{"formula": "MnPt4Co2Ni2", "sg": "Immm", "xc": "DFT-HSE06", "calculated band gap [eV]": 0.00}
{"formula": "Mg2Hg4SeS5", "sg": "P1", "xc": "DFT-r2SCAN", "calculated band gap [eV]": 0.76}